formula	space group	system	theory	reduction potential vs. Zn [V]	Zn capacity of the first reduction step [mAh/g]	oxidation potential vs. Zn metal [V]	specific capacity for zinc removal in the first oxidation step [mAh/g]
ordered Cd$_{0.5}$Zn$_{0.5}$Se$_{0.5}$S$_{0.5}$	P3m1	metal: Zn	r2SCAN+rVV10	0.10	186	0.92	139